First-principles data

- Ba2Sc2(B2O5)(BO3)2 (C2/c): r²SCAN O 2p orbital occupancy per atom 5.0, occupied O 2p band centre relative to the VBM -2.80 eV
- BaSb$_3$ (C2/m): r2SCAN+rVV10 Ba 5p orbital occupancy per atom 6.0, Ba 5p-band center vs. E$_F$ (occupied states) -14.00 eV, Sb 5s orbital occupancy per atom 1.8, Sb 5s-band center vs. E$_F$ (occupied states) -9.44 eV, Sb 5p orbital occupancy per atom 3.6, Sb 5p-band center vs. E$_F$ (occupied states) -2.83 eV
- GaPt$_6$Mg$_5$ (Immm): r²SCAN nearest-neighbour Pt–Ga distance 2.67 Å, nearest-neighbour Mg–Pt distance 2.70 Å
- Pt$_3$Y$_5$ (P6$_3$/mcm): r²SCAN average partial charge on yttrium by Bader partitioning 1.49 e, average partial charge on platinum by Bader partitioning -2.40 e
- IrFrF$_6$ (C2/m): r²SCAN abs(m$_{spin}$) on Ir (SOC) 0.80 μ_B
- In$_3$SI$_7$ (P3m1): r2SCAN+rVV10 calculated electronic band gap 1.52 eV
- VPbOF$_5$ (Pbcm): r²SCAN V$_{zz}$ at the Pb nucleus -20.2 ×10²¹ V/m², Pb-site field-gradient asymmetry parameter 0.06, V$_{zz}$ at the V nucleus -6.34 ×10²¹ V/m², V-site field-gradient asymmetry parameter 0.03, unsigned quadrupole coupling constant (QCC) of V 7.97 MHz, highest pure quadrupole resonance frequency of vanadium 1.71 MHz
- Sc5Cu4In (P4/mmm): r²SCAN formation energy from the elements -0.32 eV/atom